Simulation summary

Crystal	Space group	System	Method	Remark	Result
FeMoAs2	Pmn2_1, #31	biaxial ε∥ = -1.5%, (100) plane	PET-OMat-S (machine-learned potential)	-	atomic volume 15.3 Å^3/atom
PbSnBr6	P312, #149	-	vdW-DF-C09	-	atomic volume 34.0 Å^3/atom
HgBa2Ca2Cu3O8	P4/mmm, #123	+1% biaxial (001) strain at constant perpendicular cell length	PBE+D3	doubtful: the average over energy may be far from the value at the Fermi level itself, and can even change the other way	density of electronic states g(E) within roughly 0.4 eV on either side of the Fermi level 0.150 states/eV per atom
PbSiCTe	R3m, #160	under an applied pressure of 1 GPa	r2SCAN+rVV10	-	unit-cell parameter a 3.784 Å; unit-cell parameter c 24.73 Å; D_calc 6.090 g/cm³; mean NN distance 2.124 Å; d_min(Pb–first shell) 2.414 Å; d_max from Pb to its first coordination shell 2.414 Å
MgZnSn2O6	R3	-	SevenNet-l3i5 (machine-learned potential)	-	C44 41.82 GPa; Poisson's ratio (Hill) 0.323; longitudinal acoustic velocity (polycrystalline average) 6.039 km/s; S-wave velocity of the polycrystalline material 3.085 km/s; Debye temperature from elastic constants 451.6 K
SnSe2	-	sheet, +2.4% biaxial strain in its plane	GGA-PBEsol	-	computed band-gap energy 0.81 eV
HfZr3O8	P-4m2, #115	-	GGA-PBE	-	E_form -3.37 eV atom⁻¹
VPtSe4	P-3m1, #164	-	r2SCAN+rVV10	-	net spin moment 0.21 μB/atom